At the PBEsol level, SrCdO2 in R-3m (carriers: electrons, per-atom: 0.1) shows a superconducting transition temperature at a doping of 0.1 electrons per atom of 12.8 K, a superconducting transition temperature from anisotropic theory with 0.1 added electrons per atom of 12.5 K, an electron-phonon coupling strength with 0.1 extra electrons per atom of 0.96 and a logarithmic moment ω_log of the Eliashberg function at a doping level of 0.1 e⁻/atom of 17.0 meV.